First-principles data

- β-silicon nitride (P6_3/m), H_i-B_Si pair, charge -1, spin 1/2, about C1 symmetry, nucleus: Si with 4 N at 1.73 to 1.76 Å, 2.57 Å from the atom with the most spin: DD-PBE0 on HSE06 geometries (remark: this charge is never the stable one; the isotropic part lacks core polarization) isotropic ²⁹Si hyperfine coupling a -3.11 MHz, axial ²⁹Si hyperfine coupling b (A∥ = a + 2b) -0.40 MHz
- 3C-SiC (F-43m), vacancy of C next to a vacancy of Si, 3C polytype, charge +1, spin 3/2, about C3v symmetry, nucleus: Si with 4 C at 1.84 to 1.89 Å, 1.84 Å from the atom with the most spin, mean of 6 alike: PBEsol on HSE06 geometries (remark: a state with opposed spins is lower; not HSE06's ground state; the isotropic part lacks core polarization) isotropic ²⁹Si hyperfine coupling a 8.19 MHz, axial ²⁹Si hyperfine coupling b (A∥ = a + 2b) 0.13 MHz
- silicon, Zr_i defect, charge 0, spin 1, about C3v symmetry, nucleus: Si with 4 Si at 2.31 to 2.35 Å, 4.84 Å from the atom with the most spin, mean of 3 alike: DD-PBE0 on HSE06 geometries (remark: the ground state is unsure; not fully relaxed; the isotropic part lacks core polarization) isotropic ²⁹Si hyperfine coupling a -13.7 MHz, axial ²⁹Si hyperfine coupling b (A∥ = a + 2b) -0.60 MHz
- α-quartz SiO2 (P3221), C on Si's site next to P on Si's site, charge 0, spin 1/2, about C1 symmetry, nucleus: Si with 4 O at 1.61 to 1.62 Å, 2.89 Å from the atom with the most spin: hybrid DFT (HSE06) (remark: this charge is never the stable one; the isotropic part lacks core polarization) isotropic ²⁹Si hyperfine coupling a -9.35 MHz, axial ²⁹Si hyperfine coupling b (A∥ = a + 2b) -1.84 MHz
- zinc-blende SiGe (F-43m), vacancy of Ge next to a vacancy of Si, an ordered alloy, charge -3, spin 1/2, about C1 symmetry, nucleus: Si with 3 Ge at 2.41 to 2.51 Å, 4.28 Å from the atom with the most spin: hybrid DFT (HSE06) (remark: sensitive to the k-mesh; rough, as it's sensitive to the k-mesh; the isotropic part lacks core polarization) isotropic ²⁹Si hyperfine coupling a -75.0 MHz, axial ²⁹Si hyperfine coupling b (A∥ = a + 2b) -5.67 MHz